Simulation summary

With DFT (PBE), we obtain for ordered W0.5Mo0.5O3 (P4cc) a formation energy of -2.1 eV per atom.